First-principles data

According to r²SCAN+U, zirconium vanadium fluoride (ZrVF<sub>6</sub>) (#225) has a gap slope with pressure of -47.7 meV/GPa, a calculated gap slope with log volume of 3.90 eV, a calculated least direct gap slope with log volume of 3.51 eV, a log moment slope with log volume of 0.10 and a hydrostatic bulk modulus of 81.8 GPa.
At the r2SCAN level, Mg<sub>3</sub>Zr<sub>4</sub> intermetallic (#176) shows a field gradient Vzz (Mg) of -0.54 ×10²¹ V/m², a field gradient's asymmetry (Mg) of 0.82, a quadrupole coupling size (Mg) of 2.58 MHz and a highest NQR line (Mg) of 0.704 MHz.